Computed values

Compound & Symmetry & Method & Density of states within about 0.2 eV of the Fermi level [states/eV per atom] & Spin polarisation near the Fermi level [%] & Largest spin moment on one atom [μB] \\
\hline
Fe$_{7}$Ga & Fm$\bar{3}$m, #225 & r2SCAN meta-GGA & 0.613 & -61.50 & 2.968 \\